Computed values

When cubic Nb$_{2}$VW in No. 225 is calculated with DFT-r2SCAN, the bare plasma frequency ω$_{pl}$ is 5.07 eV, the rms Fermi velocity ⟨v_F²⟩^(1/2) is 4.18 ×10⁵ m/s and the product of electrical resistivity ρ and carrier mean free path λ is 9.04 ×10⁻¹⁶ Ω m².

We ran DFT-r2SCAN on HoCd in Pm-3m and found that its bare plasma frequency ω$_{pl}$ is 4.44 eV, its rms Fermi velocity ⟨v_F²⟩^(1/2) is 4.90 ×10⁵ m/s and its product of electrical resistivity ρ and carrier mean free path λ is 12.7 ×10⁻¹⁶ Ω m².

We ran DFT-r2SCAN on tetragonal HfZrC$_{2}$ in No. 123 and found that its bare plasma frequency ω$_{pl}$ is 3.21 eV, its rms Fermi velocity ⟨v_F²⟩^(1/2) is 6.45 ×10⁵ m/s, its product of electrical resistivity ρ and carrier mean free path λ is 32.4 ×10⁻¹⁶ Ω m², its minimum unscreened plasma frequency is 3.15 eV, its largest intraband plasma frequency is 3.32 eV and its best-axis ρλ is 29.1 ×10⁻¹⁶ Ω m².

We ran DFT-r2SCAN on trigonal Y$_{2}$Rh$_{3}$PdIn$_{2}$ in No. 156 and found that its bare plasma frequency ω$_{pl}$ is 3.83 eV, its rms Fermi velocity ⟨v_F²⟩^(1/2) is 4.46 ×10⁵ m/s, its product of electrical resistivity ρ and carrier mean free path λ is 16.3 ×10⁻¹⁶ Ω m², its minimum unscreened plasma frequency is 3.09 eV, its largest intraband plasma frequency is 4.15 eV and its best-axis ρλ is 14.7 ×10⁻¹⁶ Ω m².

When orthorhombic ScAl$_{2}$ in No. 65 is calculated with DFT-r2SCAN, the bare plasma frequency ω$_{pl}$ is 4.17 eV, the rms Fermi velocity ⟨v_F²⟩^(1/2) is 5.08 ×10⁵ m/s, the product of electrical resistivity ρ and carrier mean free path λ is 15.7 ×10⁻¹⁶ Ω m², the minimum unscreened plasma frequency is 3.35 eV, the largest intraband plasma frequency is 4.93 eV and the best-axis ρλ is 11.8 ×10⁻¹⁶ Ω m².

We ran DFT-r2SCAN on tetragonal HfTa$_{2}$Fe$_{3}$ in No. 123 and found that its bare plasma frequency ω$_{pl}$ is 3.82 eV, its rms Fermi velocity ⟨v_F²⟩^(1/2) is 3.89 ×10⁵ m/s, its product of electrical resistivity ρ and carrier mean free path λ is 14.6 ×10⁻¹⁶ Ω m², its minimum unscreened plasma frequency is 2.92 eV, its largest intraband plasma frequency is 4.19 eV and its best-axis ρλ is 12.5 ×10⁻¹⁶ Ω m².

When ZrCoNiSn in F-43m is calculated with DFT-r2SCAN, the bare plasma frequency ω$_{pl}$ is 1.87 eV, the rms Fermi velocity ⟨v_F²⟩^(1/2) is 2.36 ×10⁵ m/s and the product of electrical resistivity ρ and carrier mean free path λ is 37.6 ×10⁻¹⁶ Ω m².

We ran DFT-r2SCAN on rhombohedral Sc$_{3}$Ni$_{8}$Rh in No. 160 and found that its bare plasma frequency ω$_{pl}$ is 2.25 eV, its rms Fermi velocity ⟨v_F²⟩^(1/2) is 1.81 ×10⁵ m/s, its product of electrical resistivity ρ and carrier mean free path λ is 20.6 ×10⁻¹⁶ Ω m², its minimum unscreened plasma frequency is 2.07 eV, its largest intraband plasma frequency is 2.34 eV and its best-axis ρλ is 18.8 ×10⁻¹⁶ Ω m².

We ran DFT-r2SCAN on orthorhombic FrAuTl$_{2}$ in No. 63 and found that its bare plasma frequency ω$_{pl}$ is 3.60 eV, its rms Fermi velocity ⟨v_F²⟩^(1/2) is 5.17 ×10⁵ m/s, its product of electrical resistivity ρ and carrier mean free path λ is 20.7 ×10⁻¹⁶ Ω m², its minimum unscreened plasma frequency is 2.11 eV, its largest intraband plasma frequency is 4.23 eV and its best-axis ρλ is 14.7 ×10⁻¹⁶ Ω m².

When orthorhombic Y$_{5}$RhGa$_{2}$ in No. 55 is calculated with DFT-r2SCAN, the bare plasma frequency ω$_{pl}$ is 2.04 eV, the rms Fermi velocity ⟨v_F²⟩^(1/2) is 2.40 ×10⁵ m/s, the product of electrical resistivity ρ and carrier mean free path λ is 31.1 ×10⁻¹⁶ Ω m², the minimum unscreened plasma frequency is 1.88 eV, the largest intraband plasma frequency is 2.25 eV and the best-axis ρλ is 26.9 ×10⁻¹⁶ Ω m².

When trigonal MnCoGe in No. 156 is calculated with DFT-r2SCAN, the bare plasma frequency ω$_{pl}$ is 3.54 eV, the rms Fermi velocity ⟨v_F²⟩^(1/2) is 4.35 ×10⁵ m/s, the product of electrical resistivity ρ and carrier mean free path λ is 19.6 ×10⁻¹⁶ Ω m², the minimum unscreened plasma frequency is 1.14 eV, the largest intraband plasma frequency is 4.26 eV and the best-axis ρλ is 13.8 ×10⁻¹⁶ Ω m².

When Hf2Ru5SiB2 in P4/mbm is calculated with DFT-r2SCAN, the bare plasma frequency ω$_{pl}$ is 3.44 eV, the rms Fermi velocity ⟨v_F²⟩^(1/2) is 4.02 ×10⁵ m/s, the product of electrical resistivity ρ and carrier mean free path λ is 19.2 ×10⁻¹⁶ Ω m², the minimum unscreened plasma frequency is 2.23 eV, the largest intraband plasma frequency is 5.05 eV and the best-axis ρλ is 10.0 ×10⁻¹⁶ Ω m².